{"compound": "the reaction Ir(hfac)(CO)2(g) + 15/2 O3(g) → Ir(s) + 5/2 CF2O(g) + 9/2 CO2(g) + 15/2 O2(g) + HF(g)", "system": "hfac: hexafluoroacetylacetonate", "method": "rev-vdW-DF2", "remark": "this method missed its lab check, putting depositions too far uphill", "electronic reaction energy [eV]": -26.37, "reaction free energy with each gas at 1 bar (200 °C) [eV]": -31.31, "reaction free energy with each gas at 1 bar (300 °C) [eV]": -32.33, "reaction free energy with each gas at 1 bar (400 °C) [eV]": -33.33}
{"compound": "reaction Ni(CH2CHCH2)Cp(g) → Ni(s) + 11/2 C(s) + 5/2 CH4(g)", "method": "optB88-vdW//rev-vdW-DF2", "remark": "this method missed its lab check, putting depositions too far uphill", "electronic reaction energy [eV]": -4.50, "reaction free energy with each gas at 1 bar (200 °C) [eV]": -5.22, "reaction free energy with each gas at 1 bar (300 °C) [eV]": -5.36, "reaction free energy with each gas at 1 bar (400 °C) [eV]": -5.49}
{"compound": "reaction Mo(acac)3(g) + 15/16 Si2H6(g) → Mo(s) + 15/8 SiH3OC(CH3)(CHC(CH3)(O))(g) + 9/16 CH2CCHCCH(g) + 9/16 CH3CHO(g) + 27/16 HCHO(g)", "system": "acac: acetylacetonate", "method": "r2SCAN+rVV10//rev-vdW-DF2", "remark": "this method missed its lab check, putting depositions too far uphill", "electronic reaction energy [eV]": 5.51, "reaction free energy with each gas at 1 bar (200 °C) [eV]": 2.92, "reaction free energy with each gas at 1 bar (300 °C) [eV]": 2.43, "reaction free energy with each gas at 1 bar (400 °C) [eV]": 1.95}
{"compound": "the reaction Ru(CH2CHCH2)2(cod)(g) + 3 HCHO(g) → Ru(s) + 7 C2H2(g) + 3 CO(g) + 7 H2(g)", "system": "cod: 1,5-cyclooctadiene", "method": "RPBE//rev-vdW-DF2", "remark": "this method missed its lab check, putting depositions too far uphill", "electronic reaction energy [eV]": 15.68, "reaction free energy with each gas at 1 bar (200 °C) [eV]": 4.24, "reaction free energy with each gas at 1 bar (300 °C) [eV]": 2.28, "reaction free energy with each gas at 1 bar (400 °C) [eV]": 0.29}
{"compound": "reaction Co(Me-amd)2(g) + 6 SiH2Cl2(g) → CoSi2(s) + 4 SiHCl3(g) + 2 C2H2(g) + 4 HCN(g) + 9 H2(g)", "system": "Me-amd: N,N'-dimethylacetamidinate", "method": "r2SCAN+rVV10//rev-vdW-DF2", "remark": "this method missed its lab check, putting depositions too far uphill", "electronic reaction energy [eV]": 10.53, "reaction free energy with each gas at 1 bar (200 °C) [eV]": 1.58, "reaction free energy with each gas at 1 bar (300 °C) [eV]": 0.07, "reaction free energy with each gas at 1 bar (400 °C) [eV]": -1.46}
{"compound": "the reaction MoO2Cl2(g) + 10 SiH2Cl2(g) → MoSi2(s) + 5 SiHCl3(g) + SiCl2(g) + 2 SiO(g) + 5 H2(g) + 5 HCl(g)", "method": "RPBE//rev-vdW-DF2", "remark": "this method missed its lab check, putting depositions too far uphill", "electronic reaction energy [eV]": 5.51, "reaction free energy with each gas at 1 bar (200 °C) [eV]": 1.36, "reaction free energy with each gas at 1 bar (300 °C) [eV]": 0.58, "reaction free energy with each gas at 1 bar (400 °C) [eV]": -0.21}
{"compound": "reaction 5 MoH2Cp2(g) + 6 SiH2I2(g) → Mo5Si3(s) + 10 CpH(g) + 3 SiI4(g) + 6 H2(g)", "method": "optB88-vdW//rev-vdW-DF2", "remark": "this method missed its lab check, putting depositions too far uphill", "electronic reaction energy [eV]": -2.18, "reaction free energy with each gas at 1 bar (200 °C) [eV]": -7.21, "reaction free energy with each gas at 1 bar (300 °C) [eV]": -8.30, "reaction free energy with each gas at 1 bar (400 °C) [eV]": -9.37}
{"compound": "reaction Al(CH3CH(CH2)CH3)3(g) + Ru(tmm)(CO)3(g) → RuAl(s) + 3 CH3C(CH2)CH3(g) + 4/3 CH3CCH(g) + 3 CO(g) + 11/6 H2(g)", "system": "tmm: trimethylenemethane", "method": "r2SCAN+rVV10//rev-vdW-DF2", "remark": "this method missed its lab check, putting depositions too far uphill", "electronic reaction energy [eV]": 5.69, "reaction free energy with each gas at 1 bar (200 °C) [eV]": -0.20, "reaction free energy with each gas at 1 bar (300 °C) [eV]": -1.27, "reaction free energy with each gas at 1 bar (400 °C) [eV]": -2.34}
{"compound": "reaction Ni(acac)2(g) → Ni(s) + 5/2 C2H4(g) + 4 CO(g) + CH4(g)", "system": "acac: acetylacetonate", "method": "rev-vdW-DF2", "remark": "this method missed its lab check, putting depositions too far uphill", "electronic reaction energy [eV]": 5.74, "reaction free energy with each gas at 1 bar (200 °C) [eV]": 0.29, "reaction free energy with each gas at 1 bar (300 °C) [eV]": -0.73, "reaction free energy with each gas at 1 bar (400 °C) [eV]": -1.74}
{"compound": "reaction Cu(P(CH3)3)(acac)(g) + [AlCl3]2(g) + 2 H2(g) → CuAl(s) + Al(acac)Cl2(g) + P(CH3)3(g) + 4 HCl(g)", "system": "acac: acetylacetonate", "method": "rev-vdW-DF2", "remark": "this method missed its lab check, putting depositions too far uphill", "electronic reaction energy [eV]": 2.26, "reaction free energy with each gas at 1 bar (200 °C) [eV]": 0.90, "reaction free energy with each gas at 1 bar (300 °C) [eV]": 0.63, "reaction free energy with each gas at 1 bar (400 °C) [eV]": 0.36}
{"compound": "the reaction ZrCl4(g) + Si2Cl6(g) + 5 H2(g) → ZrSi2(s) + 10 HCl(g)", "method": "rev-vdW-DF2", "remark": "this method missed its lab check, putting depositions too far uphill", "electronic reaction energy [eV]": 7.81, "reaction free energy with each gas at 1 bar (200 °C) [eV]": 5.72, "reaction free energy with each gas at 1 bar (300 °C) [eV]": 5.29, "reaction free energy with each gas at 1 bar (400 °C) [eV]": 4.87}
{"compound": "reaction TiCpCl3(g) + 1/2 H2(g) + 7/2 SiH4(g) → TiSi2(s) + 3/2 SiCl2(g) + 5 CH4(g)", "method": "RPBE//rev-vdW-DF2", "remark": "this method missed its lab check, putting depositions too far uphill", "electronic reaction energy [eV]": -3.79, "reaction free energy with each gas at 1 bar (200 °C) [eV]": -3.93, "reaction free energy with each gas at 1 bar (300 °C) [eV]": -4.13, "reaction free energy with each gas at 1 bar (400 °C) [eV]": -4.33}
{"compound": "Ti5Si3 deposition via 5 Ti(CH3)Cl3(g) + 24 SiH2Cl2(g) → Ti5Si3(s) + 21 SiHCl3(g) + 11 H2(g) + 5 CH4(g)", "method": "r2SCAN+rVV10//rev-vdW-DF2", "remark": "this method missed its lab check, putting depositions too far uphill", "electronic reaction energy [eV]": -4.76, "reaction free energy with each gas at 1 bar (200 °C) [eV]": -6.96, "reaction free energy with each gas at 1 bar (300 °C) [eV]": -7.42, "reaction free energy with each gas at 1 bar (400 °C) [eV]": -7.89}
{"compound": "the reaction MoO2Cl2(g) + 4 NH3(g) → MoN(s) + 3 H2(g) + 3/2 N2(g) + 2 HCl(g) + 2 H2O(g)", "method": "optB88-vdW//rev-vdW-DF2", "remark": "this method missed its lab check, putting depositions too far uphill", "electronic reaction energy [eV]": 2.79, "reaction free energy with each gas at 1 bar (200 °C) [eV]": 0.03, "reaction free energy with each gas at 1 bar (300 °C) [eV]": -0.37, "reaction free energy with each gas at 1 bar (400 °C) [eV]": -0.78}
{"compound": "the reaction 2 Cu(hfac)(cod)(g) → Cu(s) + Cu(hfac)2(g) + 2 cod(g)", "system": "cod: 1,5-cyclooctadiene, hfac: hexafluoroacetylacetonate", "method": "RPBE//rev-vdW-DF2", "remark": "this method missed its lab check, putting depositions too far uphill", "electronic reaction energy [eV]": 0.45, "reaction free energy with each gas at 1 bar (200 °C) [eV]": -0.37, "reaction free energy with each gas at 1 bar (300 °C) [eV]": -0.53, "reaction free energy with each gas at 1 bar (400 °C) [eV]": -0.68}
{"compound": "reaction 3 WOF4(g) + 3/2 (CH3)2NNH2(g) → W(s) + 2 WF6(g) + 3 CO(g) + 6 H2(g) + 3/2 N2(g)", "method": "r2SCAN+rVV10//rev-vdW-DF2", "remark": "this method missed its lab check, putting depositions too far uphill", "electronic reaction energy [eV]": 6.96, "reaction free energy with each gas at 1 bar (200 °C) [eV]": 0.62, "reaction free energy with each gas at 1 bar (300 °C) [eV]": -0.41, "reaction free energy with each gas at 1 bar (400 °C) [eV]": -1.45}
{"compound": "reaction Pt(CH2CHCH2)2(g) → Pt(s) + 2 CH2CCH2(g) + H2(g)", "method": "optB88-vdW//rev-vdW-DF2", "remark": "this method missed its lab check, putting depositions too far uphill", "electronic reaction energy [eV]": 1.72, "reaction free energy with each gas at 1 bar (200 °C) [eV]": -0.09, "reaction free energy with each gas at 1 bar (300 °C) [eV]": -0.40, "reaction free energy with each gas at 1 bar (400 °C) [eV]": -0.71}